First-principles data

Sn3Ge2SiN8 (space group Pm), V substituting for Sn (site 1 of 3), 16.7% V by r2SCAN+rVV10 → total magnetic moment per cell 1 μ_B, maximum site-projected spin moment 0.953 μ_B